First-principles data

Q: What does PBEsol on HSE06 geometries give for a Ti-on-Hf substitution neighboring an Al-on-Si substitution in HfSiO$_{4}$ [I4$_{1}$/amd] (charge +1, spin 1, about C1 symmetry, nucleus: Ti with 8 O at 1.94 to 2.35 Å, part of the defect, 4.49 Å from the atom with the most spin)?
A: The integrated spin magnetization in the atom's Voronoi volume is -0.029 electrons.

Task: estimate the r2SCAN on HSE06 geometries result for a B-on-Si substitution neighboring an Al-on-Si substitution in zinc-blende SiC (3C polytype, charge -1, spin 1/2, about Cs symmetry, nucleus: C with 3 Si at 1.85 to 1.86 Å and 1 Al at 1.96 Å, 3.28 Å from the atom with the most spin, mean of 2 alike).
Answer: integrated spin magnetization in the atom's Voronoi volume 0.033 electrons